Simulation summary

Calculations on PtRhSi in F$\bar{4}$3m, No. 216 with r²SCAN yield a density of states within about 0.4 eV of the Fermi level of 0.316 states/eV per atom.

Calculations on v$_{S}^{×}$ (site 5 of 5) in CdS in R3m, No. 160 (periodic cell with 40 atoms) with HSE06 yield a mean outward shift of the defect site's first shell of neighbours of -0.296 Å and a largest shift of a host atom of 0.627 Å.

With PBEsol, we obtain for Al$_{2}$RhFe(110) in P4/mmm, No. 123 (8.2 Å thick film) a work function of 4.84 eV.

With r²SCAN, we obtain for a thin (100)-oriented layer of CuYbSb$_{2}$ (roughly 13 Å in thickness, outermost Yb sites occupied by Lu) a calculated band gap of 0.00 eV.

Calculations on VUC$_{2}$(100) in Pnma, No. 62 (11.0 Å thick film) with r²SCAN (remark: doubtful) yield a work function of 3.26 eV.

Calculations on Sb$_{4}$O$_{2}$S$_{2}$TeSe in Cm, No. 8 with r²SCAN+D3(BJ) yield an electron effective mass of 0.27 m_e.

With BEEF-vdW, we obtain for S substituting for As in In3AlAsSb3 in P3m1 (1 in 4) a substitution energy of -0.22 eV.

With r²SCAN+SOC, we obtain for Au$_{In}$ (4-fold site) in In$_{3}$Zn$_{4}$La$_{2}$Mg in C222, No. 21 (1 out of 9) a density of states within about 0.4 eV of the Fermi level of 0.427 states/eV per atom.

With PBEsol, we obtain for Sn$_{3}$Y$_{4}$La$_{2}$O$_{2}$(101) in I4/mmm, No. 139 (9.1 Å thick film) a work function of 2.58 eV.

With r²SCAN, we obtain for a neutral Pd interstitial in HfPd5Zn in P4/mmm (28-atom cell) a density of states within about 0.4 eV of the Fermi level of 0.455 states/eV per atom.

With r²SCAN+D3(BJ), we obtain for a sheet of W2S3Te in C2/m (3 layers) a hole mass (harmonic mean over directions) of 0.716 m_e.

Calculations on Al$_{6}$PtRh$_{5}$ in C2/m, No. 12 with r²SCAN+SOC yield a density of states within about 0.4 eV of the Fermi level of 0.314 states/eV per atom.

Calculations on Re$_{Sr}$ (9-fold site) in n = 2 Ruddlesden–Popper Ti$_{2}$Sr$_{3}$O$_{7}$ (1 out of 12) with r²SCAN+rVV10 yield a substitution energy of 8.61 eV.

With LDA, we obtain for the (101) surface of Mg3Au2Zn in P4/mmm (9.4 Å film) (remark: doubtful: it includes the strain energy of another functional's geometry) a surface energy of 1.54 J/m2.

Calculations on Ge$_{Al}$ in AlCu$_{3}$ in Pm$\bar{3}$n, No. 223 (1 out of 8) with MACE-MPA-0 (machine-learned potential) yield a substitution energy of 0.74 eV.

With r²SCAN, we obtain for a substitutional vanadium impurity at the Nb site in ZnNbTi$_{2}$ in P4/mmm, No. 123 (1 out of 8) a density of states within about 0.4 eV of the Fermi level of 0.977 states/eV per atom.